First-principles data

We ran r2SCAN+rVV10 on an As-on-Cr substitution in rock-salt chromium(III) nitride (on 1 of 16 sublattice sites) (remark: not the ground state) and found that its substitution energy is 3.60 eV.
When Ge substituting for C (site 7 of 8) in W3Si5C8 (Pm) (1 in 16) is calculated with DFT-r2SCAN, the substitution energy is 1.81 eV.
We ran DFT-PBEsol on a Se-on-S substitution (site 1 of 2) in KIrS2 (R3m) (on 1 of 14 sublattice sites) and found that its substitution energy is 0.42 eV.
When a Pd-on-Nb substitution in 1T-niobium(IV) sulfide (on 1 of 9 sublattice sites) is calculated with HSE06+D3(BJ), the substitution energy is 3.38 eV.
We ran vdW-DF2 on S substituting for C in Ti2AlC MAX phase (P63/mmc) (1 in 8) (remark: doubtful: it includes the strain energy of another functional's geometry) and found that its substitution energy is 0.30 eV.
When a Hf-on-Y substitution in YCoSi (P4/nmm) (on 1 of 8 sublattice sites) is calculated with DFT-HSE06, the substitution energy is 0.47 eV.
We ran PET-MAD-S 1.6+D3(BJ) (machine-learned potential) on Ca substituting for Mg in MgAuCuO4 (Imma) (1 in 4) and found that its substitution energy is -0.83 eV.
We ran DFT-HSE06 on a Ge-on-Sn substitution in Ba3ScSn2O9 (P-3m1) (on 1 of 6 sublattice sites) and found that its substitution energy is 0.15 eV.
When a P-on-S substitution in ordered CuBS0.5Se1.5 (C2) (on 1 of 4 sublattice sites) is calculated with DFT-r2SCAN, the substitution energy is 0.87 eV.
When a Co-on-Si substitution in zinc metasilicate (Ibam) (on 1 of 8 sublattice sites) is calculated with AM05 (remark: doubtful: it includes the strain energy of another functional's geometry), the substitution energy is 6.91 eV.
When a Sb-on-Se substitution (site 4 of 7) in Hf3Ta2S3Se7 (P3m1) (on 1 of 21 sublattice sites) is calculated with HSE06+D3(BJ), the substitution energy is 2.84 eV.
We ran DFT-r2SCAN on Ta substituting for Ti in Hf2Nb2TiC5 (R3m) (1 in 4) and found that its substitution energy is 0.22 eV.
We ran DFT-PBEsol on a Ga-on-Zn substitution (next to 4 Ru and 8 Zn) in RuAg2Zn5 (C2/m) (on 1 of 20 sublattice sites) and found that its substitution energy is -0.03 eV.
When In substituting for Sn in Mg4Au2Sn (R-3m) (1 in 4) is calculated with DFT-HSE06, the substitution energy is -0.02 eV.
When a Bi-on-Si substitution in Li2CdSiO4 (Pmn21) (on 1 of 4 sublattice sites) is calculated with WC (remark: doubtful: it includes the strain energy of another functional's geometry), the substitution energy is 7.24 eV.
We ran MS1 on a Mo-on-W substitution in WPt3 (P63/mmc) (on 1 of 6 sublattice sites) (remark: doubtful: it includes the strain energy of another functional's geometry) and found that its substitution energy is -0.13 eV.
We ran DFT (LDA) on a Zn-on-Cu substitution (site 1 of 2) in enargite-type Cu3SbS4 (on 1 of 12 sublattice sites) (remark: doubtful: it includes the strain energy of another functional's geometry) and found that its substitution energy is -0.59 eV.
We ran PET-OMAD-S (machine-learned potential) on a Pb-on-Bi substitution in Ti6ZnBi (Pm-3) (on 1 of 4 sublattice sites) and found that its substitution energy is 0.28 eV.
When Se substituting for Te (4-fold site) in Cs2Te3 (Immm) (1 in 21) is calculated with PET-OMat-S (machine-learned potential), the substitution energy is 0.23 eV.
When a Co-on-Rh substitution in TiIr6Rh (Fm-3m) (on 1 of 4 sublattice sites) is calculated with DFT-r2SCAN (remark: doubtful), the substitution energy is 0.34 eV.
When a Ta-on-Nb substitution in TiNbCo4Ag2 (P-4m2) (on 1 of 4 sublattice sites) is calculated with DFT-r2SCAN (remark: doubtful), the substitution energy is -0.10 eV.
When a Si-on-S substitution (site 1 of 3) in wurtzite-stannite CZGeS (on 1 of 16 sublattice sites) is calculated with MACE-MPA-0 (machine-learned potential), the substitution energy is 1.81 eV.
When a Pd-on-Pt substitution (next to 4 Pt and 8 Ti) in Ti5Pt3 (Cmmm) (on 1 of 12 sublattice sites) is calculated with r2SCAN+rVV10, the substitution energy is 0.85 eV.
When a Cd-on-Ga substitution (site 2 of 2) in Ga4Al3Sb7 (R3) (on 1 of 8 sublattice sites) is calculated with DFT-r2SCAN, the substitution energy is 0.81 eV.
When a Zn-on-Fe substitution (13-fold site) in Fe5Al8 (I-43m) (on 1 of 10 sublattice sites) is calculated with WC (remark: doubtful: it includes the strain energy of another functional's geometry), the substitution energy is 0.50 eV.
When a Ni-on-Fe substitution (site 3 of 5) in Fe14AlSi (P4/mmm) (on 1 of 28 sublattice sites) is calculated with SevenNet-0 (machine-learned potential), the substitution energy is 0.14 eV.
We ran DFT-PBEsol on a Ge-on-Sn substitution in ordered MgSn0.5Si0.5P2 (I-4) (on 1 of 8 sublattice sites) and found that its substitution energy is 0.04 eV.
We ran PET-OMAD-S (machine-learned potential) on an Al-on-Ge substitution (5-fold site) in CaZn4Ge3 (P4/mmm) (on 1 of 12 sublattice sites) and found that its substitution energy is 0.22 eV.
When Ge substituting for Al (next to 6 Ni and 2 Ru) in RuNi2Al3 (P-3m1) (1 in 18) is calculated with BEEF-vdW, the substitution energy is 1.17 eV.
When an Al-on-Zn substitution in SrZn2P2 (I4/mmm) (on 1 of 10 sublattice sites) is calculated with DFT (LDA) (remark: doubtful: it includes the strain energy of another functional's geometry), the substitution energy is 0.02 eV.
When a Sr-on-Na substitution in KNa2Cu3P2 (R-3m) (on 1 of 8 sublattice sites) is calculated with r2SCAN+D4 (remark: doubtful: it includes the strain energy of another functional's geometry), the substitution energy is -0.41 eV.
When a Sn-on-In substitution (site 2 of 4) in In4N3P (P3m1) (on 1 of 16 sublattice sites) is calculated with DFT-PBEsol, the substitution energy is 0.57 eV.